Computed values

[r2SCAN] Be3P2 in P4_2/nmc, #137: energy separation ΔE to the next valence band = 0.00 eV
[r2SCAN] MgIn2(BO3)2 in P-1, #2: energy separation ΔE to the next valence band = 1.51 eV